{"formula": "orthorhombic intermetallic BaZn3Al2", "sg": "No. 65", "xc": "r2SCAN", "V/N [Å³ per atom]": 20.3}
{"formula": "ilmenite-type ZnTiO3", "sg": "R-3", "case": "(0001) surface", "xc": "r2SCAN", "remark": "on (0001), C next to Zn, H to O", "r2SCAN energy of CH4 fragments coadsorbed on neighboring sites [eV]": 0.43}
{"formula": "In2GaAs3", "sg": "Cmc21", "xc": "r2SCAN+rVV10", "magnetic moment [Bohr magnetons per atom]": 0.00}
{"formula": "hexagonal TaMoS3 (tantalum molybdenum sulfide)", "sg": "No. 182", "xc": "r2SCAN", "elastic shear modulus [GPa]": 85, "Young's modulus of elasticity [GPa]": 207}